Q: What does PBEsol+U give for CrSbF6 (R-3)?
A: The wavenumber of the lowest-lying optical phonon at the Brillouin zone centre (negative if imaginary) is 122.6 1/cm.